When La3Co2Si2N3 [I4/mmm] is calculated with r2SCAN, the lattice constant a is 3.809 Å, the lattice constant c is 21.79 Å, the density is 6.650 g/cm³, the mean distance to the nearest neighbour is 2.199 Å and the shortest distance between two atoms is 1.772 Å.
We ran r2SCAN+D3(BJ) on tellurium-site bismuth (Bi_Te) in ordered PtSe1.5Te0.5 [Pm] (1 in every 4 substituted) and found that its lattice constant a is 5.169 Å, its lattice constant b is 3.827 Å, its lattice constant c is 6.624 Å, its mean distance from the doped site to its 3 nearest neighbours is 2.739 Å and its change in volume per atom is 0.223 %.
When ordered PbS0.625Se0.375 [P-1] is calculated with PBEsol, the lattice constant a is 4.228 Å, the lattice constant b is 9.463 Å and the lattice constant c is 11.19 Å.
We ran r2SCAN on ScMoB2 [Amm2] and found that its lattice constant a is 3.106 Å, its lattice constant b is 3.257 Å and its lattice constant c is 9.022 Å.
When nitrogen-site oxygen (O_N) in Sc8ZrN6 [R-3] (16.7% O-doped) is calculated with r2SCAN, the lattice constant a is 5.573 Å, the lattice constant c is 23.66 Å, the mean distance from the doped site to its 6 nearest neighbours is 2.263 Å and the change in volume per atom is -0.574 %.
We ran r2SCAN on ordered Sn0.375Si0.625 [Fmm2] and found that its lattice constant a is 8.224 Å, its lattice constant b is 8.307 Å and its lattice constant c is 11.75 Å.
We ran r2SCAN on Sc2PSe [R-3m] and found that its lattice constant a is 3.789 Å, its lattice constant c is 18.92 Å, its density is 4.232 g/cm³, its mean distance to the nearest neighbour is 2.655 Å and its mean distance from P to its 6 nearest neighbours is 2.610 Å.
We ran r2SCAN on germanium-site tin (Sn_Ge) in kesterite-type Ag2ZnGeSe4 (1 in every 5 substituted) and found that its lattice constant a is 6.018 Å, its lattice constant c is 11.10 Å, its mean distance from the doped site to its 4 nearest neighbours is 2.553 Å and its change in volume per atom is 1.222 %.
When Cu3SbS4 [P-43m] is calculated with r2SCAN, the lattice constant a is 5.373 Å.
We ran r2SCAN on CaSc2Pd2 [P4/mbm] and found that its lattice constant a is 7.884 Å and its lattice constant c is 3.409 Å.
We ran r2SCAN on titanium-site iridium (Ir_Ti) in NiAs-type TiSe [P63/mmc] (1 in every 18 substituted) (remark: doubtful: the cells may differ in a second way, such as a distortion that only some of them made, so their differences needn't come from the stated change) and found that its lattice constant a is 3.499 Å, its lattice constant c is 6.567 Å, its mean distance from the doped site to its 6 nearest neighbours is 2.574 Å and its change in volume per atom is 1.469 %.
When nickel-site iron (Fe_Ni) in NbNi2Al5 [C2/m] (1 in every 8 substituted) is calculated with r2SCAN, the lattice constant a is 5.570 Å, the lattice constant b is 5.568 Å, the lattice constant c is 7.634 Å, the mean distance from the doped site to its 12 nearest neighbours is 2.553 Å and the change in volume per atom is -0.191 %.
When Pd6NiCu [C2/m] is calculated with r2SCAN, the lattice constant a is 8.616 Å, the lattice constant b is 3.843 Å and the lattice constant c is 7.594 Å.
We ran PBEsol on iron-site cobalt (Co_Fe) in CsFeF4 [Pbcm] (12.5% Co-doped) (remark: not the ground state) and found that its lattice constant a is 6.427 Å, its lattice constant b is 7.801 Å, its lattice constant c is 7.881 Å, its mean distance from the doped site to its 6 nearest neighbours is 1.946 Å and its change in volume per atom is -0.435 %.
We ran r2SCAN on barium-site rubidium (Rb_Ba) in Ba3SrAs [R-3m] (1 in every 21 substituted) and found that its lattice constant a is 9.295 Å, its lattice constant c is 11.32 Å, its mean distance from the doped site to its 2 nearest neighbours is 3.505 Å and its change in volume per atom is 0.421 %.
When Nb substituting for Zr in ZrPdAg [P4/nmm] (1 in 8) is calculated with r2SCAN, the lattice constant a is 3.385 Å, the lattice constant c is 9.445 Å, the mean distance from the doped site to its 14 nearest neighbours is 3.083 Å and the change in volume per atom is -1.045 %.
We ran r2SCAN on Ba2Au5As3 [P-4m2] and found that its lattice constant a is 4.975 Å, its lattice constant c is 9.730 Å, its density is 10.23 g/cm³, its mean distance to the nearest neighbour is 2.801 Å and its mean distance from As to its 4 nearest neighbours is 2.652 Å.
We ran r2SCAN on ordered W0.5Mo0.5PSb [Cm] and found that its lattice constant a is 12.04 Å, its lattice constant b is 3.285 Å, its lattice constant c is 5.445 Å and its β of the conventional cell is 90.14 °.
We ran r2SCAN+D3(BJ) on hafnium-site lutetium (Lu_Hf) (site 1 of 2) in ordered Hf0.8Zr0.2S2 [P-3m1] (1 in every 12 substituted) and found that its lattice constant a is 3.651 Å, its lattice constant c is 29.06 Å, its mean distance from the doped site to its 6 nearest neighbours is 2.627 Å and its change in volume per atom is -0.250 %.
When aluminum-site arsenic (As_Al) (site 3 of 3) in Al4CO4 [Cmc21] (1 in every 16 substituted) is calculated with HSE06, the lattice constant a is 5.787 Å, the lattice constant b is 8.551 Å, the lattice constant c is 9.026 Å, the mean distance from the doped site to its 4 nearest neighbours is 2.098 Å and the change in volume per atom is 0.085 %.
We ran r2SCAN on Y6RuGa2 [P-62m] and found that its lattice constant a is 7.823 Å, its lattice constant c is 4.358 Å, its density is 5.564 g/cm³, its mean distance to the nearest neighbour is 3.034 Å and its shortest distance between two atoms is 2.922 Å.
We ran r2SCAN on Cr3Ni12Zn [P4/mmm] and found that its lattice constant a is 3.521 Å and its lattice constant c is 14.12 Å.
When indium-site lead (Pb_In) (site 1 of 2) in Ag2In2SiSe6 [Cc] (1 in every 8 substituted) is calculated with r2SCAN, the lattice constant a is 12.85 Å, the lattice constant b is 7.525 Å, the lattice constant c is 12.85 Å, the mean distance from the doped site to its 4 nearest neighbours is 2.860 Å and the change in volume per atom is 0.836 %.
When Ga6NP3As2 [Pm] is calculated with r2SCAN, the lattice constant a is 6.579 Å, the lattice constant b is 3.805 Å and the lattice constant c is 9.283 Å.